Compound	System	Functional	Remark	Initial-state chemical shift of the Zn 1s binding energy from its mean in the defect-free film [eV]	Zn 1s binding energy shift in the initial-state approximation, relative to the same atom without the defect [eV]
amorphous Ga-Zn oxide (Ga:Zn = 1:5)	Zn atom (bonded to 4 O; 3.47 Å from the defect) at interstitial H (charge +1; as a hydroxyl; nearest metals Ga at 2.5 Å, Zn at 2.6 Å, Zn at 2.9 Å, Zn at 2.9 Å and Zn at 3.0 Å)	r2SCAN meta-GGA	not checked against measurements; a learned potential made the glass; without the cell's charged background, about 0.2 eV higher per unit of positive charge; with the core hole its sign may differ	-0.25	0.05
amorphous In-Zn-O with In:Zn = 1:5	Zn atom (neighbours O at 1.94, 1.97, 1.97 and 1.99 Å; nearest metal Zn at 2.76 Å; 2.33 Å from the defect) at interstitial H (charge +1; as a hydroxyl; nearest metals Zn at 2.3 Å, Zn at 2.3 Å, Zn at 2.6 Å, Zn at 2.6 Å and Zn at 2.7 Å)	r2SCAN meta-GGA	not checked against measurements; a learned potential made the glass; without the cell's charged background, about 0.2 eV higher per unit of positive charge; with the core hole its sign may differ	-0.27	-0.17